Te2O3F2 in P-1, no. 2, Nb replacing Te, 2i site at (0.12, 0.4, 0.22)
functional: r2SCAN+rVV10 with HSE06 band edges
number of unpaired spins in charge state +1: 0.00
number of unpaired spins in charge state 0: 1
number of unpaired spins in charge state -1: 0.00